CAM-B3LYP+SOC run on C4H6N2Te2Ge in Pmmn, at 2 GPa finished: computed lowest direct bandgap = 5.702 eV
r2SCAN run on Pb2HgSnS4 in Pmm2 finished: crystal density = 7.248 g/cm^3, mean distance to the closest neighbouring atom = 2.846 Å, unit-cell parameter a = 4.092 Å, unit cell dimension b = 5.877 Å, length of lattice vector c = 8.211 Å, ⟨d⟩ from the Hg site to its 6 NNs = 2.853 Å
PBEsol run on TlNiF3 in Pm-3m, on the lattice of TlPdF3 finished: GH = 22.78 GPa, VRH-averaged elastic modulus E = 58.27 GPa, single-crystal elastic constant C11 = 67.22 GPa, single-crystal elastic constant C12 = 32.22 GPa, single-crystal elastic constant C44 = 27.18 GPa, maximum local spin moment = 1.732 Bohr magnetons
r2SCAN run on B19 TiPd in Pmma, -2.4% uniaxial strain along [100] finished: D(E) averaged from about 0.2 eV below to about 0.2 eV above EF = 1.025 states/eV per atom, mean carrier speed at the Fermi energy = 3.167 10⁵ m/s, strain energy = 4.317 meV/atom, σ (uniaxial, tension positive) = -4.223 GPa
HSE06 run on Ru3PtNiAl5 in P4mm finished: volume per atom = 13 Å³/atom
MACE-MPA-0 (machine-learned potential) run on Sc3YSe3S3 in R3 finished: bulk modulus B0 = 66 GPa
r2SCAN run on Ti2MoCo6Ni3 in R3m finished: unit-cell parameter a = 5.045 Å, length of lattice vector c = 18.35 Å, crystal density = 8.887 g/cm^3, mean distance to the closest neighbouring atom = 2.440 Å
r2SCAN run on V2AlB2 in Cmmm finished: net magnetic moment μ = 0.4 μ_B/atom
rVV10 run on O1-NiO2 in P-3m1, +1.6% uniaxial strain along [1-100] (remark: doubtful: it relaxed to a cell whose proportions differ from the given one's by over 8%) finished: hole effective mass (harmonic mean over directions) = 3.125 m_0, strain energy = 2.315 meV/atom, σ (uniaxial, tension positive) = 4.760 GPa
PBEsol+DMFT run on NaCrF6 in Fm-3m, on the lattice of NaMoF6 finished: largest screened d-shell local moment in the paramagnetic phase = 1.016 Bohr magnetons, instantaneous d-shell moment (maximum over sites) = 1.676 Bohr magnetons
HSE06 run on SrMgPd2Hg in I-4m2 finished: volume per atom = 23 Å³/atom
SevenNet-l3i5 (machine-learned potential) run on Cd2Mg2SeTe3 in P3m1 finished: GH = 12.23 GPa, VRH-averaged elastic modulus E = 32.90 GPa, single-crystal elastic constant C11 = 52.71 GPa, single-crystal elastic constant C12 = 30.39 GPa, single-crystal elastic constant C13 = 23.62 GPa, single-crystal elastic constant C33 = 58.27 GPa
r2SCAN run on ZnSiAs2 (zinc silicon arsenide) in Pna21 finished: volume per atom = 21 Å³/atom
r2SCAN run on Ca2TeF2 in P-3m1 finished: volume per atom = 21 Å³/atom
PET-OMat-S (machine-learned potential) run on Cr8N in P42/mnm finished: volume per atom = 11 Å³/atom
PET-OMat-S (machine-learned potential) run on Cd2SnSTeSe in Cmcm finished: lowest optical-branch frequency at the BZ center (negative for an imaginary mode) = -87.00 cm⁻¹
PBEsol run on Li3UO4 in Cmmm finished: net magnetic moment μ = 0.1 μ_B/atom
DD-RSH-CAM run on Cs2MnBr4 (cesium tetrabromomanganate(II)) in I4/mmm (remark: not the ground state) finished: computed electronic band gap = 5.4 eV
PBEsol run on Al4AsSb3 in I-42m finished: GH = 31.14 GPa, VRH-averaged elastic modulus E = 79.25 GPa, single-crystal elastic constant C11 = 86.84 GPa, single-crystal elastic constant C12 = 43.67 GPa, single-crystal elastic constant C13 = 43.82 GPa
PBEsol run on Gd2Ni8SnGe in Immm finished: net magnetic moment μ = 1.2 μ_B/atom
r2SCAN run on Na2HgSnS2Te2 in Fmm2, +1.5% uniaxial strain along [001] finished: volume per atom = 33 Å³/atom
TASK run on Ba2LaAcO4Cl2 in Amm2 (remark: doubtful) finished: conduction-band effective mass = 1.00 m_0
GW (G0W0 from r2SCAN) run on TlVF8 in Amm2, on the lattice of TlNbF8 finished: computed lowest direct bandgap = 4.971 eV, median of the energy distribution of optical transitions = 9.210 eV
r2SCANh run on ZnY2SiN4 in I-42m finished: volume per atom = 14 Å³/atom